Calculated properties

Calculations on LaFeCN (space group P4/nmm) with PET-OMat-S (machine-learned potential) (remark: without LO-TO splitting) yield an ω_max(Γ) of 807 cm^-1. With BLYP, we obtain for LaHfSbO₆ (space group P312) (remark: without LO-TO splitting) an ω_max(Γ) of 618 cm^-1. Calculations on PbSnS₃ (space group Cmcm) with PET-MAD-S 1.6 (machine-learned potential) (remark: without LO-TO splitting) yield an ω_max(Γ) of 325 cm^-1. With rev-vdW-DF2, we obtain for NaCaTlGe (space group F4̄3m) (remark: without LO-TO splitting) an ω_max(Γ) of 175 cm^-1. With CHGNet 0.3.0 (machine-learned potential), we obtain for SnSi₇ (space group I4̄2m) (remark: without LO-TO splitting) an ω_max(Γ) of 383 cm^-1. Calculations on Ta₄CdC₂As (space group P6̄m2) with SevenNet-0 (machine-learned potential) (remark: without LO-TO splitting) yield an ω_max(Γ) of 498 cm^-1. With PET-OMat-S (machine-learned potential), we obtain for Nb3Ru2Mo2 (space group R-3m) (remark: without LO-TO splitting) an ω_max(Γ) of 236 cm^-1. With PET-OMat-S (machine-learned potential), we obtain for CaFeGe₂ (space group Cmcm) (remark: doubtful: it relaxed to a cell whose proportions differ from the given one's by over 8%; without LO-TO splitting) an ω_max(Γ) of 282 cm^-1. Calculations on KBaBi (space group P6̄2m) with DFT-PBEsol (remark: without LO-TO splitting) yield an ω_max(Γ) of 149 cm^-1. With DFT-PBEsol, we obtain for NbAgCu₄ (space group F4̄3m) (remark: without LO-TO splitting) an ω_max(Γ) of 364 cm^-1. Calculations on Pt₂RuNiSi₄ (space group Pm) with MACE-MPA-0 (machine-learned potential) (remark: without LO-TO splitting) yield an ω_max(Γ) of 404 cm^-1. With DFT-PBEsol, we obtain for α-NbO2 (space group I41/a) (+1.2% shear strain between [001] and [110]) (remark: without LO-TO splitting) an ω_max(Γ) of 748 cm^-1. With DFT-PBEsol, we obtain for AgZn5 (space group Cmmm) (remark: without LO-TO splitting) an ω_max(Γ) of 187 cm^-1. With DFT (LDA), we obtain for KHCl2 (space group R-3m) (remark: without LO-TO splitting) an ω_max(Γ) of 1280 cm^-1. Calculations on RhB (space group P6₃/mmc) with DFT-PBEsol (remark: without LO-TO splitting) yield an ω_max(Γ) of 590 cm^-1. With DFT-r2SCAN, we obtain for Cu₅S (space group C2/m) (remark: without LO-TO splitting) an ω_max(Γ) of 233 cm^-1. With PET-OMat-S (machine-learned potential), we obtain for Ca₂CuGa₃Al₄ (space group P4̄m2) (remark: without LO-TO splitting) an ω_max(Γ) of 323 cm^-1. Calculations on CoNi₂Cu₂ (space group Imm2) with MACE-MPA-0 (machine-learned potential) (remark: without LO-TO splitting) yield an ω_max(Γ) of 242 cm^-1. With SevenNet-l3i5 (machine-learned potential), we obtain for LaCuV2O7Cl (space group P4/mmm) (remark: without LO-TO splitting) an ω_max(Γ) of 940 cm^-1. With N12, we obtain for BaMgAg2Ta2O8 (space group P-3) (remark: without LO-TO splitting) an ω_max(Γ) of 879 cm^-1. With SevenNet-0 (machine-learned potential), we obtain for HfCuF6 (space group R-3) (remark: without LO-TO splitting) an ω_max(Γ) of 588 cm^-1. With DFT-PBEsol, we obtain for Li2CdSnS4 (space group I-42m) (remark: without LO-TO splitting) an ω_max(Γ) of 387 cm^-1. Calculations on IrPd₅Si₃ (space group I4̄m2) with DFT-PBEsol (remark: without LO-TO splitting) yield an ω_max(Γ) of 395 cm^-1. With DFT-PBEsol, we obtain for Hg₂Zn₅S₇ (space group R3m) (remark: without LO-TO splitting) an ω_max(Γ) of 336 cm^-1.